Task: estimate the DFT-LDA result for the (100) surface of Au4Ag7Sb [C2/m] (13.0 Å film).
Answer: DOS within ~0.2 eV of EF 0.268 states/eV per atom